{"formula": "Sr5CaAg4In2", "sg": "C2/m", "xc": "LDA", "formation energy [eV/atom]": -0.4}
{"formula": "Cd4STe3", "sg": "Pmn21", "xc": "optPBE-vdW", "formation energy [eV/atom]": -0.5}
{"formula": "Ga2Al2N3P", "sg": "Pmm2", "xc": "LDA", "remark": "doubtful: it includes the strain energy of another functional's geometry", "formation energy [eV/atom]": -0.8}
{"formula": "Ti4C3N", "sg": "Cmmm", "xc": "LDA", "formation energy [eV/atom]": -1.3}